Simulation summary

Pd$_{6}$Ge$_{2}$Si (No. 189) by MACE-MPA-0 (machine-learned potential) (remark: without LO-TO splitting) => highest phonon wavenumber at q = 0 (without LO–TO splitting) 337 cm^-1
Eu$_{2}$FeH$_{6}$ (No. 225), +0.5% (001) biaxial strain by r2SCAN meta-GGA (remark: without LO-TO splitting) => highest phonon wavenumber at q = 0 (without LO–TO splitting) 1616 cm^-1
TaNb$_{2}$Mo$_{2}$Rh (No. 107), pressurized to 4 GPa by r2SCAN meta-GGA (remark: without LO-TO splitting) => highest phonon wavenumber at q = 0 (without LO–TO splitting) 270 cm^-1
Ba (No. 63) by HSE06 hybrid DFT (remark: without LO-TO splitting) => highest phonon wavenumber at q = 0 (without LO–TO splitting) 73 cm^-1
Ba$_{2}$SrCd$_{2}$ (No. 164) by DFT (PBEsol) (remark: without LO-TO splitting) => highest phonon wavenumber at q = 0 (without LO–TO splitting) 110 cm^-1
CuScO$_{2}$ (No. 33) by MACE-MPA-0 (machine-learned potential) (remark: without LO-TO splitting) => highest phonon wavenumber at q = 0 (without LO–TO splitting) 598 cm^-1
SrBiBO$_{4}$ (No. 12) by SevenNet-l3i5 (machine-learned potential) (remark: without LO-TO splitting) => highest phonon wavenumber at q = 0 (without LO–TO splitting) 1248 cm^-1
SrBa3S4 (R-3m), on the lattice of SrPb3S4 by r2SCAN meta-GGA (remark: without LO-TO splitting) => highest phonon wavenumber at q = 0 (without LO–TO splitting) 297 cm^-1
MgLaSn$_{2}$ (No. 123) by optPBE-vdW (remark: without LO-TO splitting) => highest phonon wavenumber at q = 0 (without LO–TO splitting) 176 cm^-1
ZrNbSn$_{2}$Sb$_{2}$ (No. 99), keeping the ZrNbGe$_{2}$Sb$_{2}$ lattice by PET-OMat-S (machine-learned potential) (remark: without LO-TO splitting) => highest phonon wavenumber at q = 0 (without LO–TO splitting) 270 cm^-1
Al$_{7}$PAs$_{6}$ (No. 160) by r2SCAN meta-GGA (remark: without LO-TO splitting) => highest phonon wavenumber at q = 0 (without LO–TO splitting) 448 cm^-1
SrCa$_{5}$O$_{6}$ (No. 12) by r2SCAN meta-GGA (remark: without LO-TO splitting) => highest phonon wavenumber at q = 0 (without LO–TO splitting) 479 cm^-1